DFT results

formula  symmetry  measured  theory  result
La4CoBi2  I4/mmm  -  r2SCAN+rVV10  μ_0M_s 0.014 T; spin polarisation P(EF) 11 %
B19′ ZrCu martensite  -  ZrCu (amorphous): bulk modulus = 101.2 GPa (metallic glass)  r2SCAN  bulk modulus B 125 GPa
trigonal PbIr₂O₆  P3̄1m  -  r2SCAN  imaginary part of the interband dielectric function at 3 eV 2.0; imaginary part of the interband dielectric function at 5 eV 2.8
orthorhombic Cs₅Au₄Cl  Immm  -  r2SCAN  theoretical Eg 2.60 eV